Within DFT (PBE), YMn3CoB (space group P6/mmm, No. 191) is found to have a largest on-site spin moment of 1.970 μ_B. ordered Ge0.25Si0.75O2 (space group P-4, No. 81) (uniaxial strain ∥ [100]: +3%, transverse dimensions constant) was studied in DFT (PBEsol) (remark: doubtful), where its orientationally averaged effective hole mass (harmonic average) equals 4.427 m0. Within GW (G0W0 from PBE), WMoTe4 (space group P-6m2) (at 2 GPa) is found to have a computed Eg^dir of 1.269 eV. ScInO3 (space group R3c, No. 161) was studied in r2SCAN+D3(BJ)-ATM, where its average electron effective mass equals 0.41 m0. Within DFT-LDA, Ti3Mo3C2P4 (space group P-3m1, No. 164) (remark: doubtful: it includes the strain energy of another functional's geometry) is found to have an enthalpy of formation of -0.68 eV/atom. LiPt7 (space group Fm-3m, No. 225) (uniaxial strain ∥ [110]: +1.6%, transverse dimensions constant) was studied in PET-OMat-S (machine-learned potential), where its energy relative to the unstrained structure equals 3.505 meV per atom and its stress along the uniaxial loading direction (positive for tension) equals 4.521 GPa. Within MS2, ordered AlP0.5As0.5 (space group R3m, No. 160) is found to have an orientationally averaged effective hole mass (harmonic average) of 0.325 m0. Within DFT (PBEsol), In2AlAs2Sb (space group Imm2, No. 44) (ε_biax = +1.2% in the (010) plane) is found to have an energy relative to the unstrained structure of 2.471 meV per atom and an average in-plane stress (tensile positive) of 1.263 GPa. Within DFT (PBE), RbPbI2Br (space group P4/mmm) is found to have a computed VBM–CBM gap of 1.49 eV. Within SevenNet-l3i5 (machine-learned potential), La2YLuO6 (space group P3m1) is found to have a mean atomic volume of 14.9 Å3/atom. Within PBE+U, CaLa2FeO6 (space group R-3, No. 148) (uniaxial strain ∥ [0001]: +1%, transverse dimensions constant) is found to have a largest on-site spin moment of 3.738 μ_B. Within WC, full-Heusler VMn2Al (remark: doubtful) is found to have a total magnetic moment per atom of 0.49 Bohr magnetons per atom. In experiments on it, the saturation moment per atom is 0.455 μB (L2_1). Within GFN1-xTB (tight binding), Si5C3Ge2 (space group R3m, No. 160) (ε_biax = +2% in the (0001) plane) is found to have a mean atomic volume of 15.8 Å3/atom. Within DFT (PBE), AlB2-type NbB2 (space group P6/mmm) (at 2.5 GPa) is found to have a mean atomic volume of 9.2 Å3/atom. ordered In0.5Ga0.5N (space group R3m, No. 160) (-1% [0001] uniaxial strain) was studied in GFN1-xTB (tight binding), where its energy relative to the unstrained structure equals 0.573 meV per atom and its stress along the uniaxial loading direction (positive for tension) equals -1.237 GPa. Within DFT (PBEsol), Fe3PtNi8 (space group Pmmm, No. 47) is found to have a mean atomic volume of 11.1 Å3/atom.